Calculated properties

compound	symmetry	method	remark	Pugh's ductility index (B/G)	longitudinal elastic wave velocity (vl) [km s⁻¹]	transverse sound velocity [km s⁻¹]	vm [km s⁻¹]	Debye characteristic temperature [K]	lower limit of lattice thermal conductivity [W/(m K)]
Sr2GaGeN	P21/m, No. 11	DFT-r2SCAN	-	1.46	4.65	2.78	3.08	321	0.70
Cu2Mg(PO4)2	P1	DFT-r2SCAN	-	1.82	6.29	3.55	3.95	529	1.5
CaRhF6	P312, No. 149	DFT-r2SCAN	-	2.80	4.30	2.11	2.37	291	0.80
Ca8PtN4	F-43m, No. 216	DFT-r2SCAN	-	4.65	4.59	1.87	2.12	224	0.58
Mg6InSn5	Immm, No. 71	DFT-r2SCAN	metallic, and in good metals electrons carry most of the heat	3.76	3.67	1.63	1.83	191	0.47
Ca2BiIrO6	P21/c, No. 14	DFT-r2SCAN	-	2.80	5.24	2.58	2.89	365	1.0
silver(I) metaphosphate	P21/c, No. 14	DFT-r2SCAN	-	3.06	3.88	1.85	2.08	263	0.76
Cu2CoSiO5	C2/m, No. 12	r2SCAN+U	-	2.85	6.23	3.05	3.42	452	1.4
BaRu2O6	P-31m, No. 162	DFT-r2SCAN	-	2.65	5.28	2.64	2.97	359	0.97
La4Ga2Sn5	P2/m	DFT-r2SCAN	metallic, and in good metals electrons carry most of the heat	1.49	4.12	2.45	2.71	264	0.54
Cr2CoRu	Immm, No. 71	DFT-r2SCAN	metallic, and in good metals electrons carry most of the heat	1.84	5.74	3.22	3.59	456	1.2
Sc4CoCu2Ga	R-3m, No. 166	DFT-r2SCAN	metallic, and in good metals electrons carry most of the heat	1.87	5.38	3.01	3.35	387	0.96
Zr6RuIn2	P-62m, No. 189	DFT-r2SCAN	metallic, and in good metals electrons carry most of the heat	2.35	4.70	2.45	2.74	292	0.68
PdAu2Ga2	C2/m, No. 12	DFT-r2SCAN	metallic, and in good metals electrons carry most of the heat	4.56	3.37	1.39	1.57	185	0.53
YRuGe	Pnma	DFT-r2SCAN	metallic, and in good metals electrons carry most of the heat	2.53	5.08	2.58	2.90	325	0.81
Fe5CuAl6	Cmmm	DFT-r2SCAN	metallic, and in good metals electrons carry most of the heat	1.72	6.65	3.81	4.23	539	1.5